Mn at the Σ9 (221)[1-10] symmetric tilt grain boundary in bcc Mo, substituting for Mo, 1.12 solute atoms per nm² / LDA + Landauer transport (remark: the same calculation in r2SCAN missed its lab check on pure metals' clean boundaries; what a magnetic solute adds depends strongly on the functional; the functionals differ on the solute's moment; may not be converged; its magnetic state is unsure) / AR_↑: 1.61 fΩ m² / spin-down areal resistance: 1.61 fΩ m²
Co-for-Al substitution at the Σ7 [-111] (321) symmetrical tilt GB of RuAl (CsCl prototype), 1.0 solute atoms per nm² / PBEsol + Landauer transport (remark: the same calculation in r2SCAN missed its lab check on pure metals' clean boundaries; what a magnetic solute adds depends strongly on the functional; may not be converged) / AR_↑: 2.02 fΩ m² / spin-down areal resistance: 2.06 fΩ m²
L1₂ Al3Sc Σ3 (112)[1-10] symmetric tilt grain boundary with Co replacing Al, 0.61 solute atoms per nm² / LDA + Landauer transport (remark: the same calculation in r2SCAN missed its lab check on pure metals' clean boundaries; what a magnetic solute adds depends strongly on the functional; the functionals differ on the solute's moment; may not be converged; its magnetic state is unsure) / AR_↑: 3.88 fΩ m² / spin-down areal resistance: 3.88 fΩ m²